Computed values

SiO2 on Si0.75Ge0.25(110) strained to Si, Si dangling bond (backed by three Si, a centre of the Pb family) with added H near the interface, 0.8 Å into the Si0.75Ge0.25 from interface 2 by r2SCAN (remark: one site in one model; shallow levels aren't counted; a lower structure may be missing) => stable charge across the gap of Si0.75Ge0.25 0.00 e